Calculated properties

Within PBEsol, Ta4CO [No. 12] is found to have a DOS within ~0.2 eV of E_F of 0.448 states/eV per atom, an arithmetic mean of the Voigt and Reuss shear moduli of 92.51 GPa, a VRH Young's modulus of 248.6 GPa, a VRH Poisson's ratio of 0.343, a longitudinal wave speed c_L in a polycrystal of 5.008 km/s and an aggregate shear-wave velocity V_S of 2.446 km/s.